formula  space group  functional  remark  result
Pb3PtS8  R-3m, No. 166  PET-MAD-S 1.6 (machine-learned potential)  without LO-TO splitting  highest phonon wavenumber at q = 0 (without LO–TO splitting) 321 1/cm
In3Ga3S2Se4  Cm, No. 8  r2SCAN+D3(BJ)  -  electron band mass 0.17 m_0